Relaxed structures from a DFT study of Cl on Se's site at the I2 stacking fault on (0001) in CdSe (P63mc)

They can include metastable forms, forms that only their symmetry keeps from distorting, and reference structures, such as a clean host or a free molecule. Many lattices were held, and may come from another functional. Learned potentials proposed many of the starting structures, and made any amorphous part.

A periodic cell with the fault and a point defect at one site (96 Cd, 1 Cl and 95 Se atoms, charge +1), relaxed in r2SCAN:
192
Lattice="13.0401 -7.5287 0 0 15.0574 0 -2.1733 -1.2548 28.355" pbc="T T T"
Cd 10.833 -3.744 0.04
Cd 6.555 3.784 0.04
Cd 2.175 11.254 0.04
Cd 4.49 -0.081 0.052
Cd 2.175 3.931 0.054
Cd 12.897 7.446 0.054
Se 6.516 -3.761 2.654
Se 10.862 -3.761 2.684
Se 0.01 0.006 2.669
Se 4.336 0.007 2.668
Se 8.689 0.002 2.655
Se 2.173 3.753 2.669
Se 6.525 3.767 2.684
Se 10.87 3.767 2.655
Se 0 7.525 2.654
Se 4.346 7.525 2.655
Se 8.697 7.531 2.655
Se 2.173 11.288 2.683
Cd 10.866 1.255 3.547
Cd 6.52 8.784 3.547
Cd 10.856 -6.272 3.566
Cd 4.35 -2.519 3.565
Cd 8.681 -2.502 3.561
Cd 2.173 1.255 3.588
Cd 6.53 1.257 3.566
Cd -0.007 5.028 3.566
Cd 4.354 5.028 3.566
Cd 8.705 5.027 3.562
Cd 2.173 8.77 3.561
Cd -0.004 12.538 3.566
Se 10.868 -6.277 6.217
Se 4.344 -2.506 6.216
Se 8.688 -2.509 6.215
Se 2.171 1.254 6.228
Se 6.515 1.253 6.216
Se 10.865 1.255 6.204
Se 0.001 5.017 6.216
Se 4.342 5.018 6.217
Se 8.695 5.021 6.215
Se 2.171 8.78 6.215
Se 6.518 8.784 6.204
Se -0.003 12.552 6.217
Cd 6.517 -3.768 7.102
Cd 10.863 -3.764 7.099
Cd -0.006 -0.002 7.12
Cd 4.348 -0.002 7.117
Cd 8.694 0.002 7.101
Cd 2.171 3.768 7.117
Cd 6.521 3.766 7.099
Cd 10.865 3.761 7.103
Cd -0.005 7.529 7.102
Cd 4.348 7.531 7.101
Cd 8.688 7.531 7.103
Cd 2.17 11.291 7.099
Se 6.515 -3.764 9.759
Se 10.864 -3.766 9.757
Se -0.002 0 9.772
Se 4.344 0.001 9.77
Se 8.692 0.001 9.758
Se 2.172 3.763 9.77
Se 6.52 3.766 9.757
Se 10.867 3.764 9.76
Se -0.003 7.526 9.759
Se 4.346 7.528 9.758
Se 8.692 7.531 9.76
Se 2.17 11.293 9.757
Cd 10.863 -6.272 10.645
Cd 4.342 -2.512 10.642
Cd 8.69 -2.51 10.633
Cd 6.52 1.257 10.638
Cd 10.866 1.254 10.638
Cd -0.005 5.018 10.643
Cd 4.348 5.02 10.639
Cd 8.694 5.02 10.637
Cd 2.171 8.782 10.633
Cd 6.518 8.784 10.638
Cd -0.001 12.545 10.645
Cd 2.171 1.255 10.654
Se 10.866 -6.273 13.305
Se 4.341 -2.507 13.301
Se 8.69 -2.51 13.294
Se 2.173 1.255 13.311
Se 6.521 1.258 13.298
Se 10.868 1.253 13.297
Se -0.001 5.014 13.302
Se 4.349 5.019 13.298
Se 8.698 5.022 13.297
Se 2.171 8.781 13.294
Se 6.519 8.786 13.298
Se 0 12.548 13.304
Cd 8.692 -5.017 14.175
Cd 2.17 -1.254 14.187
Cd 6.518 -1.253 14.167
Cd 10.864 -1.258 14.168
Cd -0.002 2.507 14.188
Cd 4.348 2.511 14.178
Cd 8.696 2.511 14.168
Cd 2.173 6.272 14.168
Cd 6.523 6.276 14.168
Cd 10.869 6.276 14.181
Cd 0 10.037 14.175
Cd 4.342 10.038 14.168
Se 8.696 -5.018 16.841
Se 6.518 -1.252 16.833
Se 10.867 -1.258 16.833
Se 4.347 2.51 16.843
Se 8.699 2.512 16.833
Se 2.175 6.271 16.833
Se 6.525 6.277 16.833
Se 10.873 6.278 16.847
Se 0.002 10.04 16.84
Se 4.344 10.039 16.833
Se 2.169 -1.252 16.852
Se 0.001 2.504 16.852
Cd 6.518 -3.763 17.7
Cd 10.869 -3.763 17.715
Cd 0 0 17.743
Cd 4.347 0 17.715
Cd 8.694 0.001 17.7
Cd 2.173 3.765 17.715
Cd 6.524 3.767 17.701
Cd 10.868 3.767 17.713
Cd 0.001 7.526 17.7
Cd 4.348 7.529 17.7
Cd 8.697 7.529 17.713
Cd 2.175 11.294 17.715
Se 6.519 -3.762 20.371
Se 10.873 -3.766 20.388
Se 0.002 0.001 20.421
Se 4.346 -0.001 20.388
Se 8.695 0.001 20.371
Se 2.172 3.764 20.388
Se 6.526 3.767 20.371
Se 10.869 3.77 20.386
Se 0.002 7.526 20.371
Se 4.349 7.529 20.371
Se 8.7 7.527 20.387
Se 2.176 11.298 20.388
Cd 8.689 -5.015 21.235
Cd 6.526 -1.255 21.241
Cd 10.867 -1.251 21.241
Cd 4.355 2.514 21.235
Cd 8.694 2.508 21.241
Cd 2.177 6.278 21.241
Cd 6.519 6.275 21.241
Cd 0.002 10.032 21.235
Cd 4.35 10.036 21.241
Cd 2.182 -1.257 21.269
Cd 0.002 2.517 21.269
Cd 10.863 6.271 21.27
Se 8.682 -5.011 23.909
Se 6.525 -1.255 23.914
Se 10.868 -1.251 23.914
Se 4.363 2.518 23.909
Se 8.693 2.507 23.915
Se 2.176 6.278 23.914
Se 6.518 6.274 23.915
Se 0.002 10.024 23.909
Se 4.351 10.037 23.914
Se 2.192 -1.263 23.962
Se 0.002 2.529 23.962
Se 10.851 6.264 23.963
Cd 0.001 0 24.634
Cd 6.513 -3.758 24.799
Cd 10.839 -3.75 24.783
Cd 4.376 0.021 24.783
Cd 8.695 0 24.793
Cd 10.872 3.731 24.784
Cd 2.207 3.778 24.783
Cd 6.532 3.771 24.798
Cd 0.002 7.519 24.799
Cd 4.348 7.53 24.793
Cd 8.668 7.55 24.784
Cd 2.172 11.261 24.783
Se 6.505 -3.754 27.466
Se 10.845 -3.787 27.456
Cl 0 0 27.483
Se 4.339 0.032 27.455
Se 8.694 0 27.461
Se 2.198 3.742 27.455
Se 6.537 3.774 27.465
Se 10.899 3.756 27.456
Se 0.001 7.51 27.465
Se 4.348 7.529 27.461
Se 8.702 7.561 27.456
Se 2.143 11.285 27.456
Cd 10.861 -1.263 28.351
Cd 6.518 -1.244 28.351
Cd 8.704 2.508 28.352
Cd 2.182 6.267 28.352
Cd 6.524 6.284 28.352
Cd 4.337 10.037 28.351
